With RPBE//r²SCAN+rVV10, we obtain for the reaction Ti(NMe2)4 → Ti(NMe2)3* + NMe2* (dissociative adsorption) on clean (110) surface of InP (1.47 nm² cell) (remark: r2SCAN+rVV10 missed its lab check on barriers; a higher saddle may lie on the way; the saddle covers only a later part of the step; the saddle may be that of another motion) an activation barrier (from the adsorbed state) of 0.25 eV, a transition-state energy (relative to the separated reactants) of 1.16 eV and an overall barrier (largest rise from any state to a later one) of 1.16 eV.